formula & space group & case & theory & remark & result \\
\hline
Al3Sc & Pm-3m & slip by 1/6[11-2] on (111), between atomic planes 2.38 Å apart, under 2% compressive biaxial strain in the plane & RPBE on r2SCAN geometries & not checked against measurements & unstable stacking fault energy γ$_{usf}$ with relaxation only normal to the slip plane 500 mJ/m²; generalised stacking fault energy at complete slip, with relaxation restricted to the normal direction 449 mJ/m² \\
GaAs & F$\bar{4}$3m & shear displacement of 1/6[11$\bar{2}$] across the (111) slip plane, glide-set plane, compressed 3% along the slip-plane normal, with the work term of that constant normal stress included in the energy & LDA on r2SCAN geometries & not checked against measurements & unstable stacking fault energy γ$_{usf}$ with relaxation only normal to the slip plane 1495 mJ/m²; generalised stacking fault energy at complete slip, with relaxation restricted to the normal direction 69.2 mJ/m² \\
BAs & F-43m & slip by 1/2[1-10] on (111), in the shuffle set & PBEsol on r2SCAN geometries & not checked against measurements & unstable stacking fault energy γ$_{usf}$ with relaxation only normal to the slip plane 2940 mJ/m² \\
InP & F-43m & slip by 1/2[1-10] on (111), in the shuffle set, with 2×10²⁰ free electrons per cm³ & LDA on r2SCAN geometries & not checked against measurements & γ$_{us}$ (normal and lateral relaxation) 771 mJ/m² \\
Re & P6$_{3}$/mmc & shear displacement of 1/3[1$\bar{1}$00] across the (0001) slip plane, 2% biaxial tensile strain in the plane & PBEsol on r2SCAN geometries & not checked against measurements & unstable stacking fault energy γ$_{usf}$ with relaxation only normal to the slip plane 681 mJ/m²; generalised stacking fault energy at complete slip, with relaxation restricted to the normal direction 219 mJ/m² \\
ZnSe & F$\bar{4}$3m & shear displacement of 1/6[11$\bar{2}$] across the (111) slip plane, glide set, hole-doped to 2×10²⁰ h⁺/cm³ & PBEsol on r2SCAN geometries & not checked against measurements & unstable stacking fault energy γ$_{usf}$ with relaxation only normal to the slip plane 712 mJ/m²; generalised stacking fault energy at complete slip, with relaxation restricted to the normal direction 19.3 mJ/m² \\
Ge & P6$_{3}$/mmc & shear displacement of 1/3[1$\bar{1}$00] across the (0001) slip plane, glide-set plane & HSE06 on r2SCAN geometries & not checked against measurements; the cell has little or no gap & unstable stacking fault energy γ$_{usf}$ with relaxation only normal to the slip plane 1714 mJ/m²; generalised stacking fault energy at complete slip, with relaxation restricted to the normal direction -47.9 mJ/m² \\
InAs & F$\bar{4}$3m & shear displacement of 1/2[1$\bar{1}$0] across the (111) slip plane, shuffle plane, 2% in-plane biaxial tension & r2SCAN & not checked against measurements & unstable stacking fault energy γ$_{usf}$ with relaxation only normal to the slip plane 911 mJ/m²; fractional slip displacement at the energy maximum, relaxed only along the plane normal 0.5; peak restoring shear stress from the GSFE curve, normal-only relaxation 6.95 GPa \\
Os & P6$_{3}$/mmc & shear displacement of 1/3[2$\bar{1}$$\bar{1}$0] across the (0001) slip plane & RPBE on r2SCAN geometries & not checked against measurements & unstable stacking fault energy γ$_{usf}$ with relaxation only normal to the slip plane 1833 mJ/m² \\
GaN & P63mc & slip by 1/3[1-100] on (0001), in the glide set, with 2×10²⁰ free holes per cm³ & HSE06 on r2SCAN geometries & not checked against measurements & unstable stacking fault energy γ$_{usf}$ with relaxation only normal to the slip plane 1892 mJ/m²; generalised stacking fault energy at complete slip, with relaxation restricted to the normal direction 70.2 mJ/m² \\
Cu & Fm-3m & slip by 1/2[1-10] on (111) & PBEsol on r2SCAN geometries & not checked against measurements & γ$_{us}$ (normal and lateral relaxation) 191 mJ/m² \\
Cu$_{3}$Au & Pm$\bar{3}$m & shear displacement of 1/2[1$\bar{1}$0] across the (111) slip plane, slip between atomic layers separated by 2.16 Å & PBEsol on r2SCAN geometries & not checked against measurements & γ$_{us}$ (normal and lateral relaxation) 302 mJ/m² \\
GeO$_{2}$ & P4$_{2}$/mnm & slip on (001) with slip vector [100], slip between atomic layers separated by 1.44 Å & PBEsol on r2SCAN geometries & not checked against measurements & unstable stacking fault energy γ$_{usf}$ with relaxation only normal to the slip plane 5035 mJ/m² \\
GaP & F$\bar{4}$3m & shear displacement of 1/2[1$\bar{1}$0] across the (111) slip plane, shuffle set & r2SCAN & not checked against measurements & unstable stacking fault energy γ$_{usf}$ with relaxation only normal to the slip plane 1587 mJ/m²; fractional slip displacement at the energy maximum, relaxed only along the plane normal 0.5; peak restoring shear stress from the GSFE curve, normal-only relaxation 13.79 GPa \\
Al & Fm$\bar{3}$m & shear displacement of 1/6[11$\bar{2}$] across the (111) slip plane, second-layer slip adjacent to an intrinsic SF, as for deformation twinning & RPBE on r2SCAN geometries & not checked against measurements & γ$_{us}$ (normal relaxation only, referenced to perfect crystal) 203 mJ/m²; generalized stacking fault energy (GSFE) at the end of the slip path, referenced to the perfect crystal, relaxed only normal to the fault plane 112 mJ/m² \\
InSb & F$\bar{4}$3m & shear displacement of 1/2[110] across the (001) slip plane, slip between atomic layers separated by 1.64 Å & PBEsol on r2SCAN geometries & not checked against measurements & unstable stacking fault energy γ$_{usf}$ with relaxation only normal to the slip plane 1002 mJ/m² \\
HfB$_{2}$ & P6/mmm & slip on (11$\bar{2}$0) with slip vector [0001], slip between atomic layers separated by 1.57 Å & RPBE on r2SCAN geometries & not checked against measurements & unstable stacking fault energy γ$_{usf}$ with relaxation only normal to the slip plane 3275 mJ/m² \\
NiAl & Pm-3m & slip by [001] on (110) & RPBE on r2SCAN geometries & not checked against measurements & unstable stacking fault energy γ$_{usf}$ with relaxation only normal to the slip plane 1166 mJ/m² \\
BP & F$\bar{4}$3m & shear displacement of 1/2[110] across the (001) slip plane, slip between atomic layers separated by 1.13 Å & r2SCAN & not checked against measurements & unstable stacking fault energy γ$_{usf}$ with relaxation only normal to the slip plane 6264 mJ/m²; fractional slip displacement at the energy maximum, relaxed only along the plane normal 0.5; peak restoring shear stress from the GSFE curve, normal-only relaxation 76.39 GPa \\
RuAl & Pm$\bar{3}$m & shear displacement of 1/2[1$\bar{1}$1] across the (110) slip plane & r2SCAN & not checked against measurements; this method probably overstates the magnetism & γ$_{us}$ (normal and lateral relaxation) 1005 mJ/m²; position of the unstable stacking fault as a fraction of the slip vector (normal and lateral relaxation) 0.45 \\
BN & P6$_{3}$mc & shear displacement of 1/3[2$\bar{1}$$\bar{1}$0] across the (0001) slip plane, shuffle set & r2SCAN & not checked against measurements & γ$_{us}$ (normal and lateral relaxation) 7141 mJ/m²; position of the unstable stacking fault as a fraction of the slip vector (normal and lateral relaxation) 0.5 \\
PbSe & Fm$\bar{3}$m & shear displacement of 1/2[1$\bar{1}$0] across the (110) slip plane & PBEsol on r2SCAN geometries & not checked against measurements; the crystal is soft or unstable, so it depends on the cell's height & unstable stacking fault energy γ$_{usf}$ with relaxation only normal to the slip plane 403 mJ/m² \\
TaP & I4$_{1}$md & slip on (001) with slip vector [010], slip between atomic layers separated by 1.90 Å & PBEsol on r2SCAN geometries & not checked against measurements & unstable stacking fault energy γ$_{usf}$ with relaxation only normal to the slip plane 2480 mJ/m² \\
CoSi$_{2}$ & Fm$\bar{3}$m & slip on (001) with slip vector [100], slip between atomic layers separated by 1.33 Å & RPBE on r2SCAN geometries & not checked against measurements & unstable stacking fault energy γ$_{usf}$ with relaxation only normal to the slip plane 1750 mJ/m² \\
BeO & P6$_{3}$mc & shear displacement of 1/3[$\bar{1}$2$\bar{1}$0] across the (10$\bar{1}$0) slip plane, slip plane in the smaller of the interplanar spacings, 0.78 Å & r2SCAN & not checked against measurements & unstable stacking fault energy γ$_{usf}$ with relaxation only normal to the slip plane 2944 mJ/m²; fractional slip displacement at the energy maximum, relaxed only along the plane normal 0.5; peak restoring shear stress from the GSFE curve, normal-only relaxation 46.61 GPa \\
Cd & P6$_{3}$/mmc & shear displacement of 1/3[$\bar{1}$$\bar{1}$23] across the (11$\bar{2}$2) slip plane & PBEsol on r2SCAN geometries & not checked against measurements & γ$_{us}$ (normal and lateral relaxation) 336 mJ/m² \\
Rh & Fm$\bar{3}$m & shear displacement of 1/6[11$\bar{2}$] across the (111) slip plane, 2% biaxial tensile strain in the plane & RPBE on r2SCAN geometries & not checked against measurements & unstable stacking fault energy γ$_{usf}$ with relaxation only normal to the slip plane 422 mJ/m²; generalised stacking fault energy at complete slip, with relaxation restricted to the normal direction 158 mJ/m² \\
AlSb & F$\bar{4}$3m & shear displacement of 1/6[11$\bar{2}$] across the (111) slip plane, glide set, ε$_{∥}$ = −2% (biaxial, in the slip plane, tension positive) & HSE06 on r2SCAN geometries & not checked against measurements & unstable stacking fault energy γ$_{usf}$ with relaxation only normal to the slip plane 1223 mJ/m²; generalised stacking fault energy at complete slip, with relaxation restricted to the normal direction 21.6 mJ/m² \\
CoAl & Pm$\bar{3}$m & shear displacement of 1/2[1$\bar{1}$1] across the (110) slip plane, 3% out-of-plane compression, with work against the resulting constant stress counted in the energy & RPBE on r2SCAN geometries & not checked against measurements & unstable stacking fault energy γ$_{usf}$ with relaxation only normal to the slip plane 1564 mJ/m²; generalised stacking fault energy at complete slip, with relaxation restricted to the normal direction 1468 mJ/m² \\
Au & Fm$\bar{3}$m & shear displacement of 1/6[11$\bar{2}$] across the (111) slip plane, ε$_{xx}$ = ε$_{yy}$ = −2%, with x and y in the plane & PBEsol on r2SCAN geometries & not checked against measurements & unstable stacking fault energy γ$_{usf}$ with relaxation only normal to the slip plane 46.3 mJ/m²; generalised stacking fault energy at complete slip, with relaxation restricted to the normal direction 5.0 mJ/m² \\
TiC & Fm-3m & slip by 1/2[1-10] on (110), under 3% tensile strain along the plane's normal, counting the work against that constant stress & RPBE on r2SCAN geometries & not checked against measurements & unstable stacking fault energy γ$_{usf}$ with relaxation only normal to the slip plane 1581 mJ/m² \\
TiO2 & P42/mnm & slip by [100] on (001), between atomic planes 1.48 Å apart & r2SCAN & not checked against measurements; the crystal is soft or unstable, so it depends on the cell's height; the crystal came apart on this path, so it's no barrier to slip & unstable stacking fault energy γ$_{usf}$ with relaxation only normal to the slip plane 3381 mJ/m²; fractional slip displacement at the energy maximum, relaxed only along the plane normal 0.5; peak restoring shear stress from the GSFE curve, normal-only relaxation 24.41 GPa \\